First-principles data

DFT (PBEsol) run on Ca2CuS3 in Immm, no. 71 finished: N(E) within ~0.2 eV of EF = 0.112 states/eV per atom
r2SCAN+D3(BJ) run on Pt3TeSSe4 in P3m1, no. 156, biaxially strained by -1% in the (0001) plane finished: N(E) within ~0.2 eV of EF = 0.172 states/eV per atom, E_strained − E_unstrained = 2.135 meV atom⁻¹, average of the two in-plane principal stresses (tension taken as positive) = -1.626 GPa
HISS run on Ca2InGaAs2 in P4mm, no. 99, at a pressure of 3 GPa finished: N(E) within ~0.2 eV of EF = 0.208 states/eV per atom
hybrid DFT (HSE06) run on VB2 in R-3m, no. 166, -0.8% strain applied along the [0001] axis finished: N(E) within ~0.2 eV of EF = 0.129 states/eV per atom, E_strained − E_unstrained = 0.927 meV atom⁻¹, axial stress under uniaxial loading (tensile positive) = -4.922 GPa
LAK run on BaAg2Zn in R-3m, no. 166 finished: N(E) within ~0.2 eV of EF = 0.490 states/eV per atom, average vF = 6.318 10⁵ m/s
hybrid DFT (HSE06) run on AuSb in Fm-3m, no. 225 finished: N(E) within ~0.2 eV of EF = 0.417 states/eV per atom, average vF = 14.40 10⁵ m/s
DFT (PBEsol) run on MAX-phase Sc2GaC finished: N(E) within ~0.2 eV of EF = 0.675 states/eV per atom
revTPSS run on CaRhP in P6_3/mmc, no. 194 finished: N(E) within ~0.2 eV of EF = 0.650 states/eV per atom